Simulation summary

## O-covered Ir(100) surface (atomic O adlayer), A = 1.19 nm²
optB88-vdW//rev-vdW-DF2 results
mean formation energy per adsorbate (0.8 per nm², against O2(g)): -2.14 eV
mean formation energy per adsorbate (2.5 per nm², against O2(g)): -2.17 eV
mean formation energy per adsorbate (5.0 per nm², against O2(g)): -2.18 eV
mean formation energy per adsorbate (7.6 per nm², against O2(g)): -2.08 eV
mean formation energy per adsorbate (10.1 per nm², against O2(g)): -1.89 eV
mean formation energy per adsorbate (13.4 per nm², against O2(g)): -1.75 eV

## adlayer of MeCp on Al-terminated D023-ZrAl3(110), A = 1.47 nm²
optB88-vdW//rev-vdW-DF2 results
remark: not checked against measurements
mean formation energy per adsorbate (0.7 per nm², against CH4(g) and H2(g)): 5.22 eV
mean formation energy per adsorbate (1.4 per nm², against CH4(g) and H2(g)): 5.21 eV
mean formation energy per adsorbate (2.0 per nm², against CH4(g) and H2(g)): 5.21 eV
mean formation energy per adsorbate (2.7 per nm², against CH4(g) and H2(g)): 5.32 eV
mean formation energy per adsorbate (4.1 per nm², against CH4(g) and H2(g)): 5.61 eV
mean formation energy per adsorbate (4.8 per nm², against CH4(g) and H2(g)): 6.05 eV